Relaxed structures from a DFT study of these cases:
- an O vacancy with added H near the interface of HfO2/SiO2 on Si(001) (model 2)
- an O vacancy near the interface of HfO2/SiO2 on Si(001) (model 2)

They can include metastable forms and reference structures, such as a clean host or a free molecule. Learned potentials proposed many of the starting structures, and made any amorphous part.

A periodic cell (H5Hf33O129Si122, net moment 1 μB), relaxed in r2SCAN:
289
Lattice="10.8885 0 0 0 10.8885 0 -0.2638 -0.329 39.0348" pbc="T T T"
O 2.689 8.041 0.239
O 7.908 7.958 0.184
O 2.619 2.548 0.341
Si 8.98 9.149 0.544
Si 7.308 1.597 0.62
Si 1.603 6.861 0.575
Si 1.531 1.39 0.716
Si 8.919 3.409 0.707
Si 6.802 6.849 0.674
Si 3.796 9.157 0.725
Si 3.707 3.681 0.773
Si 10.726 7.986 1.722
Si 5.411 2.486 1.841
Si 10.716 2.491 1.934
Si 7.977 5.202 1.906
Si 2.57 5.278 2.043
Si 2.617 10.69 2.026
Si 8.037 10.725 2.025
Si 5.315 7.994 2.065
Si 9.409 6.602 3.192
Si 4.034 1.168 3.3
Si 1.15 3.904 3.314
Si 6.636 3.88 3.315
Si 1.163 9.302 3.251
Si 9.46 1.114 3.375
Si 3.965 6.593 3.389
Si 6.642 9.397 3.381
Si 2.591 2.534 4.613
Si 8.049 7.962 4.614
Si 8.033 2.511 4.654
Si 5.298 5.211 4.722
Si 10.703 5.266 4.663
Si 2.543 7.967 4.652
Si 10.776 10.636 4.715
Si 5.286 10.709 4.748
Si 1.254 1.157 6.011
Si 9.362 3.886 6.031
Si 1.2 6.6 6.021
Si 6.681 6.608 6.013
Si 3.899 9.32 6.044
Si 9.378 9.295 6.044
Si 6.674 1.174 6.054
Si 3.908 3.865 6.05
Si 5.289 2.514 7.398
Si 10.748 2.51 7.366
Si 2.549 5.241 7.395
Si 8.007 5.243 7.396
Si 5.286 7.948 7.379
Si 10.735 7.937 7.396
Si 2.567 10.689 7.408
Si 8.013 10.672 7.397
Si 9.373 1.157 8.746
Si 1.196 9.312 8.744
Si 3.94 1.146 8.759
Si 1.192 3.876 8.755
Si 6.633 3.889 8.752
Si 3.92 6.592 8.761
Si 9.37 6.589 8.761
Si 6.646 9.305 8.755
Si 2.578 2.522 10.094
Si 8.003 2.537 10.103
Si 5.272 5.222 10.129
Si 10.7 5.218 10.125
Si 8.007 7.94 10.124
Si 2.558 7.968 10.118
Si 10.697 10.637 10.093
Si 5.288 10.665 10.114
Si 1.191 1.127 11.372
Si 6.645 1.161 11.449
Si 3.924 3.858 11.506
Si 9.323 3.895 11.52
Si 1.159 6.607 11.454
Si 6.657 6.562 11.484
Si 3.943 9.307 11.492
Si 9.342 9.302 11.513
Si 10.71 2.437 12.727
Si 2.527 5.259 12.787
Si 5.332 7.93 12.836
Si 2.535 10.709 12.76
Si 7.971 10.708 12.833
Si 5.307 2.477 12.863
Si 10.682 7.91 12.881
Si 7.949 5.237 12.955
Si 1.139 3.822 14.033
Si 1.214 9.333 14.108
Si 3.873 1.135 14.177
Si 9.376 1.153 14.174
Si 3.935 6.57 14.151
Si 6.629 9.354 14.223
Si 6.618 3.794 14.335
Si 9.284 6.63 14.369
Si 2.694 2.747 15.411
Si 10.467 4.878 15.398
Si 2.78 8.176 15.393
Si 10.591 10.505 15.443
Si 4.96 4.966 15.53
Si 4.954 10.413 15.498
Si 8.275 2.645 15.632
Si 8.234 8.393 15.667
O 3.752 3.907 15.924
O 9.362 3.819 15.983
O 3.87 9.257 15.982
O 9.477 9.41 15.977
H 0.325 0.236 16.645
O 2.004 7.487 16.642
H 5.51 0.121 16.741
O 0.49 5.274 16.677
H 5.479 5.568 16.787
O 7.87 1.947 17.056
O 7.554 8.242 17.168
Si 1.167 6.44 17.517
O -0.029 7.269 18.224
O 2.17 5.675 18.547
O 7.814 10.616 18.467
Si 7.736 1.355 18.569
Si 7.596 9.023 18.596
Si 4.975 2.722 18.771
O 3.719 7.699 19.015
O 6.241 1.71 19.12
O 4.203 10.258 19.293
O 6.24 8.623 19.415
O 3.664 1.929 19.468
O 8.865 1.991 19.537
O 8.824 8.425 19.494
Si 10.36 7.866 19.628
Si 3.084 6.356 19.68
Si 4.67 8.779 19.771
O 4.314 5.476 20.208
Si 3.681 0.535 20.27
O 0.579 8.804 20.273
O 10.575 3.861 20.58
O 10.052 6.59 20.638
Si 9.754 2.462 20.835
O 6.909 5.831 20.837
O 2.266 -0.014 20.926
O 2.057 6.635 20.93
O -0.083 1.221 21.104
Si 5.47 5.28 21.314
O 4.205 8.6 21.333
O 4.604 0.717 21.572
O 5.487 3.7 21.655
Hf 2.006 8.599 21.708
O 7.053 10.525 21.709
Hf 8.362 6.755 21.771
Hf 0.352 5.286 21.855
Si 1.113 0.613 21.976
O 8.811 2.566 22.164
O 9.204 8.703 22.247
Si 5.773 0.269 22.527
O 6.905 8.044 22.659
Si 7.805 9.435 22.663
O 0.77 10.07 22.714
O 5.139 5.922 22.808
O 9.305 5.488 22.894
O 1.782 1.619 23
O 0.639 7.427 23.011
O 0.093 3.723 23.062
O 2.129 5.081 23.155
O 6.184 1.557 23.443
O 3.006 8.244 23.509
Hf 5.473 3.538 23.606
Hf 5.01 7.814 23.679
O 5.496 10.053 23.718
Hf 9.196 3.414 23.921
O 8.254 10.167 24.037
Hf 10.449 8.937 24.064
Hf 1.707 3.257 24.154
O 3.764 2.834 24.331
O 7.254 4.052 24.259
Hf 2.031 6.641 24.482
O 9.017 7.814 25.01
Hf 6.78 0.423 25.229
O -0.045 2.483 25.235
O 3.889 6.628 25.205
O 8.342 1.926 25.267
O 6.231 7.551 25.317
O 0.709 5.288 25.351
O 0.169 10.331 25.44
O 0.731 7.897 25.649
O 5.279 4.39 25.864
O 9.155 4.545 25.921
O 5.903 1.975 26.132
Hf 10.034 6.399 26.126
O 2.136 3.42 26.168
Hf 9.881 0.898 26.286
Hf 3.988 2.724 26.439
Hf 7.238 3.638 26.388
Hf 7.545 8.597 26.509
O 5.797 10.06 26.454
O 8.293 10.522 26.535
Hf 5.225 6.298 26.77
Hf 0.298 3.767 27.036
O 3.371 0.925 27.192
Hf 1.286 9.506 27.185
O 3.159 8.758 27.292
O 6.915 5.266 27.534
O 9.005 7.574 27.51
O 9.784 2.389 27.688
O 0.101 0.105 27.899
O -0.095 5.613 27.873
O 6.278 7.794 27.879
Hf 4.577 10.099 28.142
O 3.87 6.138 28.245
O 7.286 2.821 28.293
O 3.915 3.411 28.346
O 1.174 2.736 28.524
O 0.803 8.102 28.515
O 6.519 10.098 29.102
Hf 2.88 1.749 29.152
Hf 2.777 7.642 29.245
O 2.402 10.264 29.173
Hf 9.974 7.155 29.31
O 4.689 0.855 29.374
Hf 10.524 1.42 29.448
Hf 7.216 4.51 29.522
O 8.653 0.756 29.615
Hf 6.66 1.291 29.558
O 8.931 5.456 29.741
O 4.463 8.603 29.674
Hf 6.411 8.1 29.936
Hf 4.15 4.689 30.009
O 5.949 6.011 29.997
O 8.552 8.401 30.109
O 5.715 3.186 30.265
O 1.466 1.27 30.513
O 2.73 5.982 30.503
O 2.947 3.193 30.825
O 10.525 10.442 30.787
O 10.504 2.875 31.042
O -0.128 6.476 31.02
O 1.906 8.236 31.053
Hf 1.657 10.206 31.172
Hf 8.547 10.307 31.232
O 7.891 3.827 31.371
O 7.07 1.118 31.498
Hf 9.733 4.746 31.579
O 6.777 9.234 31.678
Hf 1.399 2.729 32.027
O 3.408 10.444 32.036
O 4.969 4.716 32.14
Hf 1.595 6.551 32.244
Hf 6.195 2.867 32.319
O 0.843 4.604 32.482
O 5.444 7.402 32.537
O 1.136 0.727 32.9
O 4.772 1.603 32.929
Si 4.787 6.005 33.136
Si 6.202 8.731 33.118
O 8.881 10.339 33.208
Si 4.217 0.143 33.293
O 9.024 5.414 33.282
O 3.228 6.276 33.348
O 0.62 7.625 33.588
O 5.287 9.894 33.765
O 7.428 8.418 34.138
O 6.634 3.356 34.17
Si 1.671 0.913 34.417
O 1.589 2.611 34.373
O 5.65 5.79 34.474
O 3.162 0.347 34.552
Si 8.568 9.53 34.577
Si 9.259 5.167 34.849
O 10.191 3.821 34.987
Si 0.066 7.658 35.089
Si 6.429 4.567 35.196
O 9.932 8.912 35.218
Si 0.799 3.563 35.517
O 10.071 6.373 35.519
O 0.747 0.391 35.621
O 1.637 4.897 35.741
O 7.898 5.018 35.701
O 7.898 10.382 35.801
O 1.355 7.55 36.106
O 5.492 4.251 36.473
Si 1.928 6.159 36.737
O 0.72 2.654 36.852
O 3.543 6.161 36.934
Si 0.216 1.113 36.984
O 9.505 1.064 37.089
Si 8.33 -0.042 37.284
Si 4.672 5.149 37.533
O 7.092 0.653 38.096
O 1.123 5.855 38.13
O 8.957 9.619 38.166
O 0.837 0.424 38.3
H 9.024 3.473 38.356
O 3.916 4.06 38.436
O 5.738 6.014 38.385
H 4.164 9.426 38.556

A periodic cell (H5Hf33O129Si122, charge -1), relaxed in r2SCAN:
289
Lattice="10.8885 0 0 0 10.8885 0 -0.2638 -0.329 39.0348" pbc="T T T"
O 7.972 7.915 0.177
O 2.692 2.508 0.333
O 2.765 7.993 0.251
Si 9.04 9.111 0.538
Si 7.371 1.56 0.637
Si 1.664 6.827 0.589
Si 1.6 1.355 0.71
Si 8.993 3.365 0.716
Si 6.86 6.811 0.665
Si 3.872 9.112 0.732
Si 3.769 3.649 0.778
Si 10.792 7.954 1.726
Si 5.481 2.455 1.844
Si 10.795 2.451 1.944
Si 8.047 5.165 1.898
Si 2.692 10.654 2.018
Si 8.112 10.683 2.03
Si 2.636 5.238 2.054
Si 5.392 7.953 2.075
Si 9.485 6.558 3.191
Si 4.115 1.124 3.298
Si 6.719 3.838 3.315
Si 1.233 3.857 3.331
Si 1.245 9.261 3.251
Si 9.545 1.064 3.379
Si 4.045 6.544 3.394
Si 6.727 9.35 3.391
Si 2.686 2.487 4.626
Si 8.137 7.916 4.624
Si 8.121 2.467 4.652
Si 5.386 5.163 4.724
Si 10.785 5.226 4.668
Si 2.627 7.924 4.653
Si -0.022 10.591 4.72
Si 5.372 10.667 4.75
Si 1.354 1.101 6.016
Si 9.454 3.835 6.032
Si 1.291 6.557 6.027
Si 6.774 6.552 6.015
Si 3.991 9.27 6.044
Si 6.769 1.127 6.056
Si 4.012 3.816 6.064
Si 9.476 9.245 6.053
Si -0.034 2.461 7.359
Si 5.401 2.464 7.417
Si 2.647 5.197 7.396
Si 8.102 5.19 7.399
Si 5.381 7.894 7.373
Si 10.836 7.891 7.414
Si 2.665 10.631 7.418
Si 8.115 10.628 7.399
Si 9.497 1.105 8.742
Si 6.747 9.246 8.739
Si 4.042 1.09 8.762
Si 1.298 3.823 8.751
Si 6.76 3.83 8.778
Si 4.023 6.542 8.767
Si 9.47 6.529 8.764
Si 1.305 9.256 8.774
Si 2.682 2.47 10.093
Si 8.17 2.487 10.122
Si 5.374 5.165 10.128
Si 10.808 5.158 10.125
Si 8.108 7.889 10.112
Si 5.394 10.596 10.102
Si 10.812 10.6 10.115
Si 2.666 7.901 10.151
Si 1.302 1.1 11.404
Si 6.795 1.078 11.393
Si 4.033 3.794 11.504
Si 1.265 6.513 11.479
Si 6.763 6.508 11.468
Si 9.453 9.237 11.502
Si 4.052 9.258 11.51
Si 9.501 3.834 11.578
Si 5.471 2.391 12.775
Si 2.612 5.148 12.828
Si 5.433 7.854 12.836
Si 8.089 10.638 12.819
Si 2.66 10.689 12.778
Si 0.035 2.421 12.861
Si 8.07 5.191 12.928
Si 10.786 7.849 12.876
Si 4.061 1.122 14.145
Si 4.02 6.486 14.136
Si 1.311 9.292 14.089
Si 9.482 1.089 14.167
Si 6.726 3.736 14.249
Si 6.731 9.286 14.202
Si 1.42 3.714 14.302
Si 9.387 6.567 14.362
Si 4.952 4.75 15.402
Si 10.569 4.815 15.421
Si 2.856 8.105 15.366
Si 10.679 10.438 15.449
Si 5.056 10.343 15.477
Si 8.338 2.587 15.583
Si 3.399 2.892 15.56
Si 8.309 8.342 15.677
O 9.442 3.746 15.926
O 3.949 9.19 15.937
O 9.563 9.346 15.987
H 0.43 0.164 16.643
O 2.025 7.425 16.588
H 5.612 0.007 16.729
H 5.377 5.23 16.742
O 0.381 5.306 16.793
O 7.9 1.911 16.99
O 3.648 2.271 17.045
O 7.566 8.254 17.156
Si 1.127 6.493 17.532
O -0.031 7.414 18.195
Si 7.479 1.403 18.489
Si 4.533 2.808 18.471
O 7.665 10.65 18.47
O 2.089 5.727 18.594
Si 7.513 9.056 18.577
O 5.926 1.749 18.723
O 3.592 7.786 19.058
O 4.155 10.308 19.346
O 6.158 8.609 19.381
O 3.422 1.991 19.535
O 8.746 8.469 19.495
O 8.559 2.027 19.568
Si 10.296 7.935 19.606
Si 3.003 6.42 19.716
Si 4.607 8.826 19.797
Si 3.584 0.612 20.272
O 4.238 5.582 20.259
O 0.482 8.873 20.297
O 10.396 3.858 20.563
O 9.993 6.625 20.579
Si 9.567 2.45 20.793
O 6.848 5.858 20.81
O 2.184 -0.019 20.949
O 10.666 1.226 21.024
O 1.958 6.697 20.953
Si 5.418 5.296 21.295
O 4.179 8.615 21.375
O 4.505 0.768 21.593
O 5.444 3.725 21.655
Hf 8.291 6.809 21.706
Hf 1.927 8.664 21.701
O 6.967 10.575 21.712
Hf 0.241 5.288 21.791
Si 0.985 0.648 21.916
O 8.717 2.54 22.19
O 9.121 8.753 22.235
Si 5.681 0.317 22.528
O 6.827 8.077 22.626
Si 7.714 9.472 22.651
O 0.651 10.125 22.707
O 9.217 5.529 22.833
O 5.1 5.928 22.813
O 1.644 1.676 22.932
O 0.549 7.476 23.011
O -0.005 3.771 23.051
O 2.04 5.102 23.122
O 6.104 1.595 23.461
O 2.917 8.285 23.506
Hf 5.395 3.595 23.588
Hf 4.926 7.845 23.625
O 5.422 10.091 23.72
Hf 9.111 3.429 23.905
Hf 10.368 8.964 24.033
O 8.159 10.174 24.046
Hf 1.622 3.283 24.117
O 3.685 2.857 24.306
O 7.183 4.081 24.263
Hf 1.948 6.66 24.442
O 8.944 7.824 24.996
Hf 6.703 0.453 25.219
O -0.121 2.502 25.215
O 3.804 6.644 25.178
O 8.269 1.947 25.27
O 0.64 5.308 25.336
O 6.148 7.586 25.285
O 0.1 10.347 25.426
O 0.663 7.915 25.65
O 5.201 4.416 25.849
O 9.089 4.563 25.924
O 2.059 3.431 26.143
Hf 9.968 6.418 26.109
O 5.835 1.995 26.16
Hf 9.817 0.914 26.272
Hf 3.916 2.754 26.407
Hf 7.164 3.659 26.374
O 5.733 10.083 26.448
Hf 7.491 8.618 26.463
O 8.23 10.544 26.532
Hf 5.154 6.332 26.727
Hf 0.234 3.784 27.015
Hf 1.22 9.504 27.141
O 3.309 0.955 27.185
O 3.103 8.789 27.276
O 6.835 5.284 27.522
O 8.949 7.598 27.496
O 9.741 2.394 27.681
O 6.236 7.813 27.846
O 0.061 0.112 27.882
O -0.15 5.635 27.858
Hf 4.521 10.131 28.128
O 3.823 6.175 28.23
O 7.261 2.846 28.288
O 3.859 3.447 28.324
O 1.123 2.761 28.513
O 0.76 8.121 28.507
Hf 2.84 1.786 29.131
O 6.474 10.125 29.088
Hf 2.736 7.679 29.231
O 2.376 10.271 29.182
Hf 9.938 7.171 29.285
O 4.65 0.891 29.356
Hf 10.492 1.43 29.428
Hf 6.625 1.312 29.537
Hf 7.173 4.538 29.501
O 8.618 0.768 29.607
O 8.888 5.477 29.73
O 4.43 8.626 29.656
Hf 6.383 8.131 29.889
Hf 4.113 4.722 29.981
O 5.91 6.044 29.987
O 8.526 8.432 30.087
O 5.674 3.215 30.243
O 1.436 1.293 30.499
O 2.697 6.011 30.49
O 2.909 3.228 30.809
O 10.498 10.463 30.781
O 10.47 2.889 31.032
O -0.165 6.489 31.005
O 1.866 8.254 31.05
Hf 1.636 10.226 31.156
Hf 8.52 10.319 31.215
O 7.852 3.85 31.356
O 7.027 1.136 31.481
Hf 9.698 4.757 31.559
O 6.756 9.227 31.666
Hf 1.37 2.746 32.01
O 3.389 10.447 32.029
O 4.942 4.738 32.13
Hf 1.564 6.558 32.226
Hf 6.16 2.891 32.294
O 0.809 4.616 32.47
O 5.392 7.425 32.57
O 1.121 0.743 32.89
O 4.729 1.632 32.907
Si 4.75 6.015 33.139
Si 6.182 8.746 33.112
O 8.862 10.341 33.199
Si 4.202 0.162 33.274
O 9.016 5.407 33.282
O 3.187 6.267 33.347
O 0.607 7.62 33.592
O 5.291 9.934 33.751
O 6.621 3.358 34.148
O 7.408 8.427 34.134
Si 1.664 0.923 34.403
O 1.578 2.62 34.368
O 3.154 0.358 34.541
O 5.617 5.782 34.475
Si 8.561 9.528 34.566
Si 9.251 5.163 34.848
O 10.183 3.819 35.006
Si 0.06 7.65 35.093
Si 6.417 4.564 35.179
O 9.923 8.905 35.209
Si 0.796 3.561 35.522
O 10.062 6.368 35.525
O 0.75 0.39 35.611
O 1.638 4.893 35.745
O 7.883 5.019 35.689
O 7.91 10.376 35.806
O 1.351 7.538 36.113
O 5.496 4.236 36.467
Si 1.941 6.151 36.739
O 0.732 2.647 36.855
O 3.559 6.148 36.933
Si 0.242 1.101 36.987
O 9.533 1.039 37.107
Si 8.362 -0.072 37.289
Si 4.694 5.141 37.533
O 7.13 0.614 38.114
O 1.155 5.839 38.141
O 9 9.582 38.155
O 0.886 0.408 38.29
H 9.101 3.424 38.364
O 3.951 4.053 38.446
O 5.773 6.001 38.378
H 4.242 9.368 38.557

A periodic cell (H5Hf33O129Si122, charge +3), relaxed in r2SCAN:
289
Lattice="10.8885 0 0 0 10.8885 0 -0.2638 -0.329 39.0348" pbc="T T T"
O 7.952 8.075 0.252
O 2.748 8.165 0.281
O 2.67 2.665 0.404
Si 7.379 1.719 0.618
Si 1.671 6.975 0.578
Si 9.03 9.263 0.563
Si 1.578 1.504 0.746
Si 8.991 3.543 0.713
Si 6.831 6.962 0.675
Si 3.851 9.291 0.736
Si 3.753 3.804 0.814
Si 10.793 8.112 1.772
Si 5.485 2.608 1.89
Si 8.036 5.328 1.933
Si 10.774 2.636 1.983
Si 2.627 5.416 2.105
Si 5.366 8.131 2.102
Si 2.684 10.818 2.074
Si 8.105 10.864 2.069
Si 9.466 6.735 3.218
Si 4.101 1.304 3.335
Si 1.225 9.442 3.291
Si 9.519 1.261 3.416
Si 1.214 4.044 3.36
Si 6.702 4.02 3.35
Si 4.024 6.741 3.432
Si 6.709 9.53 3.404
Si 2.672 2.683 4.682
Si 8.104 2.668 4.719
Si 10.768 5.419 4.72
Si 2.61 8.125 4.721
Si 8.123 8.107 4.673
Si 5.368 -0.029 4.8
Si 5.376 5.363 4.773
Si 10.848 10.789 4.771
Si 1.327 1.31 6.066
Si 6.748 1.331 6.106
Si 3.993 4.031 6.108
Si 9.438 4.048 6.087
Si 1.262 6.759 6.074
Si 6.752 6.763 6.065
Si 3.977 9.485 6.096
Si 9.452 9.453 6.096
Si -0.051 2.68 7.436
Si 5.369 8.119 7.447
Si 2.65 -0.03 7.486
Si 8.1 -0.045 7.468
Si 5.382 2.684 7.478
Si 2.63 5.416 7.463
Si 8.091 5.416 7.469
Si 10.813 8.106 7.476
Si 4.019 1.333 8.83
Si 9.468 1.333 8.808
Si 1.284 4.05 8.82
Si 6.736 4.061 8.828
Si 3.989 6.786 8.824
Si 9.444 6.768 8.838
Si 1.283 9.48 8.819
Si 6.726 9.484 8.813
Si 10.8 -0.062 10.178
Si 5.373 -0.037 10.188
Si 2.669 2.713 10.199
Si 8.134 2.72 10.198
Si 5.346 5.407 10.179
Si 10.803 5.402 10.2
Si 8.087 8.139 10.21
Si 2.648 8.163 10.232
Si 1.299 1.302 11.471
Si 6.744 1.347 11.493
Si 1.247 6.782 11.549
Si 6.693 6.769 11.521
Si 4.021 4.074 11.594
Si 9.483 4.072 11.621
Si 4.014 9.546 11.6
Si 9.433 9.511 11.59
Si 8.055 0.027 12.919
Si 2.671 0.096 12.949
Si 0.016 2.622 12.895
Si 5.429 2.671 12.914
Si 2.608 5.449 12.929
Si 8.03 5.453 12.937
Si 5.398 8.152 12.921
Si 10.778 8.117 12.964
Si 1.287 9.572 14.219
Si 9.458 1.37 14.26
Si 1.398 3.931 14.282
Si 6.745 4.031 14.323
Si 3.994 6.83 14.274
Si 9.291 6.846 14.348
Si 6.625 9.625 14.281
Si 4.074 1.411 14.367
Si 10.52 5.083 15.298
Si 4.998 5.093 15.465
Si 2.805 8.42 15.575
Si 10.624 10.705 15.557
Si 8.363 2.904 15.694
Si 3.411 3.326 15.692
Si 8.236 8.624 15.705
Si 5.304 -0.011 15.812
O 9.509 9.596 16.044
O 9.486 4.058 16.067
O 0.693 5.812 16.265
O 3.917 9.583 16.256
H 0.353 0.412 16.775
H 5.373 5.466 16.861
O 2.106 7.908 16.963
O 7.855 2.187 17.067
O 7.493 8.513 17.17
H 3.747 9.743 17.216
O 3.675 3.156 17.366
Si 1.158 6.693 17.483
O 10.697 7.268 18.14
O 2.084 5.639 18.32
Si 7.42 1.653 18.542
O 7.354 0.008 18.552
Si 7.482 9.27 18.62
O 5.939 2.426 18.814
Si 4.39 2.901 18.782
O 4.097 7.139 19.012
O 3.911 9.991 19.01
O 6.172 8.675 19.405
O 8.812 8.72 19.404
O 3.457 1.793 19.505
Si 3.11 5.944 19.513
O 8.532 2.07 19.623
Si 10.195 7.856 19.565
Si 4.582 8.575 19.631
O 4.213 4.565 19.721
Si 3.544 0.293 20.118
O 0.562 8.593 20.198
O 9.834 6.526 20.486
O 10.416 3.724 20.552
O 6.791 5.402 20.674
O 2.145 -0.142 20.822
O 2.163 6.301 20.782
Si 9.577 2.346 20.867
O 10.637 1.074 21.058
O 3.944 8.545 21.104
O 4.699 0.374 21.227
Si 5.354 4.871 21.172
Hf 1.948 8.348 21.622
O 5.341 3.366 21.699
Hf 8.2 6.431 21.653
O 7.005 10.108 21.715
Hf 0.259 5.114 21.825
Si 0.982 0.436 21.892
O 8.668 2.398 22.218
O 4.748 5.896 22.245
O 9.102 8.443 22.329
Si 5.611 10.643 22.381
O 6.797 7.626 22.59
O 0.7 9.86 22.613
Si 7.654 9.029 22.735
O 9.203 5.284 22.809
O 1.674 1.423 22.93
O 0.566 7.137 22.878
O -0.013 3.537 23.003
O 2.009 4.853 23.06
O 6.042 0.993 23.365
O 2.881 7.936 23.394
O 5.071 9.53 23.398
Hf 5.497 2.905 23.605
Hf 4.878 7.491 23.596
Hf 9.119 3.297 23.944
Hf 10.498 8.664 24.003
Hf 1.606 3.057 24.103
O 7.099 3.899 24.18
O 7.729 9.698 24.201
O 3.669 2.803 24.286
Hf 1.976 6.373 24.423
O 9.018 7.617 24.931
O 3.821 6.396 25.149
O -0.122 2.324 25.204
O 6.142 7.382 25.25
Hf 6.783 0.324 25.297
O 8.285 1.793 25.264
O 0.611 5.071 25.286
O 0.058 10.117 25.393
O 0.723 7.676 25.549
O 5.762 2.002 25.742
O 9.037 4.439 25.841
O 5.203 4.347 26.04
O 2.054 3.256 26.123
Hf 9.997 6.243 26.114
Hf 9.864 0.75 26.295
Hf 7.547 8.463 26.333
Hf 3.925 2.743 26.447
Hf 7.14 3.611 26.36
O 5.704 10.048 26.432
O 8.278 10.401 26.548
Hf 5.175 6.261 26.795
Hf 0.242 3.615 27.033
O 3.133 8.735 27.208
Hf 1.233 9.342 27.169
O 3.442 0.951 27.293
O 8.991 7.489 27.431
O 6.932 5.237 27.523
O 9.729 2.264 27.68
O -0.17 5.444 27.839
O 6.306 7.768 27.796
O 0.119 0.01 27.866
O 7.099 2.703 28.191
Hf 4.497 10.079 28.152
O 3.832 6.163 28.283
O 3.859 3.471 28.358
O 0.76 7.913 28.445
O 1.138 2.646 28.523
O 6.475 10.094 29.069
Hf 2.931 1.854 29.216
O 2.32 9.958 29.186
Hf 9.92 7.063 29.283
Hf 2.733 7.673 29.3
O 4.597 0.756 29.516
Hf 10.529 1.324 29.457
Hf 7.169 4.434 29.484
Hf 6.592 1.222 29.599
O 8.614 0.756 29.653
O 8.882 5.376 29.723
O 4.484 8.558 29.651
Hf 6.444 8.092 29.838
Hf 4.142 4.752 30.038
O 5.968 5.983 29.968
O 8.572 8.387 30.041
O 5.657 3.154 30.263
O 1.524 1.199 30.503
O 2.73 6.007 30.564
O 2.905 3.243 30.837
O 10.506 10.445 30.792
O 10.51 2.8 31.024
O -0.158 6.379 30.986
O 1.799 8.182 31.096
Hf 1.634 10.148 31.208
O 7.856 3.739 31.335
Hf 8.527 10.287 31.254
O 7.006 1.057 31.537
Hf 9.698 4.662 31.559
O 6.81 9.12 31.661
Hf 1.386 2.687 32.036
O 4.966 4.737 32.143
O 3.378 10.342 32.078
Hf 6.146 2.848 32.325
Hf 1.537 6.487 32.272
O 0.789 4.54 32.506
O 5.342 7.423 32.644
O 1.132 0.713 32.935
O 4.656 1.62 32.851
Si 6.188 8.723 33.123
Si 4.732 5.994 33.181
O 8.867 10.335 33.221
Si 4.201 0.136 33.274
O 9.003 5.333 33.27
O 3.16 6.193 33.394
O 0.56 7.609 33.581
O 5.354 9.97 33.727
O 6.554 3.303 34.198
O 7.402 8.429 34.173
Si 1.694 0.91 34.443
O 1.617 2.609 34.398
O 5.605 5.747 34.512
O 3.181 0.335 34.567
Si 8.546 9.536 34.593
Si 9.255 5.131 34.841
O 10.216 3.811 35.02
Si 0.024 7.653 35.084
Si 6.41 4.533 35.21
O 9.904 8.914 35.246
Si 0.833 3.576 35.526
O 10.039 6.361 35.511
O 0.786 0.403 35.675
O 7.894 4.962 35.689
O 1.658 4.917 35.774
O 7.91 10.428 35.821
O 1.326 7.569 36.098
O 5.523 4.281 36.549
Si 1.948 6.205 36.722
O 0.776 2.692 36.885
O 3.566 6.236 36.928
Si 0.255 1.162 37.008
O 9.54 1.134 37.111
Si 8.36 0.036 37.277
Si 4.707 5.249 37.538
O 7.139 0.742 38.124
O 1.187 5.943 38.164
O 8.992 9.714 38.192
O 0.858 0.51 38.365
H 9.117 3.617 38.373
O 5.766 6.143 38.393
O 3.949 4.212 38.509
H 4.215 9.562 38.568
